DFT results

Task: estimate the r2SCAN+rVV10 result for a polar o-phase (Pca21) Hf0.5Zr0.5O2 (111) layer between two grounded Ir (111) contacts (6 cation planes thick, ordered alloy, fcc Ir strained to fit the film, abrupt single-domain model, polarization counted from cubic fluorite, with 1/2 O removed and 1/2 F added for each outermost cation at its top interface, polarized toward the top interface) (remark: not checked against measurements).
Answer: out-of-plane polarization at the film center normalized to the bulk value 100 %

Q: What does r2SCAN+rVV10 give for a shorted capacitor of polar (Pca21) ZrO2 (001) between Ti-ended TiN(111) electrodes (8 cation planes thick, rock-salt TiN strained to fit the film, abrupt single-domain model, polarization counted from cubic fluorite, with 1/2 F added for each outermost cation at its top interface, polarized away from the top interface) (remark: not checked against measurements; a band edge is near the Fermi level in r2SCAN+rVV10, so carriers may spill into the film)?
A: The out-of-plane polarization at the film center normalized to the bulk value is 88 %.

Task: estimate the r2SCAN+rVV10 result for a shorted capacitor of wurtzite Ga0.67Sc0.33N (0001) between Pd(111) electrodes (8 cation planes thick, ordered alloy with zigzag chains of the rarer cation, fcc Pd strained to fit the film, abrupt single-domain model) (remark: not checked against measurements).
Answer: out-of-plane polarization at the film center normalized to the bulk value 99 %

Task: estimate the r2SCAN+rVV10 result for ferroelectric t-PbZr0.5Ti0.5O3(001) (P4mm) between (001)-oriented aluminum plates with no voltage across them (16 cation planes thick, ending in (Zr,Ti)O2 below and PbO above, ordered alloy, fcc Al strained to fit the film, abrupt single-domain model, polarized toward the top interface) (remark: not checked against measurements; an electrode reconstructed; carriers spilled into the film in r2SCAN+rVV10, so barriers and fields reflect a pinned band edge, not the interface).
Answer: out-of-plane polarization at the film center normalized to the bulk value 108 %

Q: What does r2SCAN+rVV10 give for an Ag(001) top electrode / P4mm PbTiO3(001) / SrO-terminated SrRuO3(001) bottom electrode stack under short-circuit conditions (17 cation planes ending in TiO2, cubic perovskite SrRuO3 and fcc Ag electrodes coherently matched to the film, abrupt single-domain model, P pointing from the top interface toward the bottom) (remark: not checked against measurements; the top electrode is strained by up to 5.0%; carriers spilled into the film in r2SCAN+rVV10, so barriers and fields reflect a pinned band edge, not the interface)?
A: The out-of-plane polarization at the film center normalized to the bulk value is 74 %.